DFT results

| formula | space group | case | theory | electronic permittivity with the gap widened to HSE06's | static permittivity with the gap widened to HSE06's |
|---|---|---|---|---|---|
| chalcopyrite cadmium tin phosphide | I-42d | carriers: electrons | PBEsol, with the gap widened to HSE06's | 10.1 | 12.9 |